* monoclinic CoCNO$_{2}$H$_{5}$Cl$_{2}$ (C2/c): DFT (LDA) largest spin moment on one atom 2.446 μB
* trigonal potassium lithium manganese chloride KLiMnCl$_{6}$ (P312): DFT-PBEsol largest spin moment on one atom 2.762 μB
* orthorhombic lanthanum scandium oxide La$_{3}$ScO$_{6}$ (Amm2), neutral V$_{\mathrm{La}}$ center (site 2 of 2), supercell of 30 atoms: AM05 largest spin moment on one atom 0.538 μB
* tetragonal Pt$_{3}$Al intermetallic (I4/mcm), Co$_{\mathrm{Al}}$ center, 1 out of 8: DFT-HSE06 largest spin moment on one atom 2.711 μB
* tetragonal holmium silver telluride HoAgTe$_{2}$ (P$\bar{4}$2$_{1}$m): HISS largest spin moment on one atom 4.003 μB
* (110)-oriented cubic cesium indium chromium iodide Cs$_{2}$InCrI$_{6}$ surface (Fm$\bar{3}$m), 12.5 Å thick film: DFT-HSE06 (remark: not the ground state) largest spin moment on one atom 3.396 μB
* tetragonal palladium chromium telluride PdCr$_{2}$Te$_{4}$ (I4$_{1}$/amd): HSE03 largest spin moment on one atom 3.398 μB
* (110)-oriented cubic rubidium chromium hydride Rb$_{3}$CrH$_{6}$ surface (Fm$\bar{3}$m), 6.2 Å thick film: r2SCAN+rVV10 largest spin moment on one atom 2.337 μB